Computed values

According to PBE, titanium molybdenum carbide (TiMoC) in P3m1, #156 has a volume of 12.6 A^3/atom. At the PBE level, IScSe₂Sn in I4̄m2, #119 (+1% uniaxial strain along [001]) shows a volume of 34.3 A^3/atom. According to SevenNet-l3i5 (machine-learned potential), intermetallic CoCu₂Al in Cmmm, #65 has a volume of 12.2 A^3/atom. At the PET-MAD-S 1.6 (machine-learned potential) level, MgTiNi2Bi2 in R3m (+2% biaxial strain in the (0001) plane) shows a volume of 19.5 A^3/atom.